Computed values

Crystal & Symmetry & System & Functional & Remark & Surface energy σ [J m-2] & measured \\
\hline
cubic lithium oxide(111) & Fm$\bar{3}$m & 5.3 Å slab & PBEsol & doubtful: it includes the strain energy of another functional's geometry & 0.62 & - \\
hexagonal Nb$_{3}$Te$_{4}$(0001) & P6$_{3}$/m & 5.4 Å slab & PBEsol & - & 0.88 & - \\
dhcp cobalt(0001) & P6$_{3}$/mmc & 4.0 Å slab & r2SCAN & doubtful: it includes the strain energy of another functional's geometry & 2.20 & Co (Fm-3m): mean surface energy = 1.95 J/m² (solid at melting point) \\
ZrTi2N3 & I4/mmm & (110) surface, 6.5 Å film & PET-MAD-S 1.6 (machine-learned potential) & - & 1.32 & - \\
LaSbTe & P4/nmm & (100) surface, 11.1 Å film & MACE-MPA-0 (machine-learned potential) & - & 0.76 & - \\
trigonal diniobium carbide(11$\bar{2}$0) & P$\bar{3}$m1 & 7.8 Å slab & PBEsol & doubtful: it includes the strain energy of another functional's geometry & 3.22 & - \\
hexagonal ZrMoN$_{2}$(11$\bar{2}$0) & P$\bar{6}$m2 & 3.7 Å slab & revPBE & doubtful: it includes the strain energy of another functional's geometry & 1.31 & - \\
orthorhombic ordered W$_{0.5}$Mo$_{0.5}$C(100) & Imm2 & 7.3 Å slab & PBE & - & 3.53 & - \\
rhombohedral LaScH$_{4}$(11$\bar{2}$0) & R$\bar{3}$m & 7.3 Å slab & PET-OMat-S (machine-learned potential) & - & 0.66 & - \\
orthorhombic NiPdGe$_{2}$(100) & Pmn2$_{1}$ & 7.0 Å slab & MACE-MPA-0 (machine-learned potential) & - & 1.15 & - \\
monoclinic ordered GeS$_{0.2}$Te$_{0.8}$(010) & Cm & 8.1 Å slab & MACE-MPA-0 (machine-learned potential) & - & 0.20 & - \\
zinc-blende InP & F-43m & (110) surface, 14.5 Å film & r2SCAN & doubtful: it includes the strain energy of another functional's geometry & 0.73 & surface energy = 0.86 J/m² (single crystal, (110) face, indentation bend fracture) \\
In2MoO6 & P42/mnm & (001) surface, 14.4 Å film & PBE & - & 1.07 & - \\
trigonal Si$_{2}$CGe(11$\bar{2}$0) & P3m1 & 5.2 Å slab & PET-OMat-S (machine-learned potential) & - & 0.99 & - \\
orthorhombic Mn$_{2}$Fe$_{3}$(010) & Fmmm & 7.8 Å slab & PET-OMat-S (machine-learned potential) & - & 2.41 & - \\
rock-salt strontium oxide(110) & Fm$\bar{3}$m & 5.4 Å slab & rigid-ion Morse (force field) & - & 1.10 & - \\
corundum-type indium oxide(0001) & R$\bar{3}$c & 14.6 Å slab & r2SCAN & doubtful: it includes the strain energy of another functional's geometry & 1.38 & - \\
chalcopyrite cadmium tin arsenide(110) & I$\bar{4}$2d & 6.5 Å slab & PET-OMAD-S (machine-learned potential) & - & 0.53 & - \\
B2 FeRh & Pm-3m & (110) surface, 6.3 Å film & PBEsol & - & 2.26 & - \\
monoclinic CoCu(100) & C2/m & 8.1 Å slab & PET-OMat-S (machine-learned potential) & - & 1.76 & - \\
tetragonal ordered Zn$_{0.5}$Cd$_{0.5}$O(110) & P4/mmm & 9.2 Å slab & r2SCAN & - & 0.58 & - \\
monoclinic Na$_{2}$Zn$_{2}$S$_{3}$(010) & P2$_{1}$/c & 3.5 Å slab & PBEsol & - & 0.38 & - \\
trigonal ordered Ga$_{0.5}$Al$_{0.5}$P(11$\bar{2}$0) & P3m1 & 5.8 Å slab & PBEsol & - & 0.90 & - \\
cubic CuAl$_{3}$(111) & Pm$\bar{3}$m & 4.5 Å slab & EAM (force field) & - & 1.06 & - \\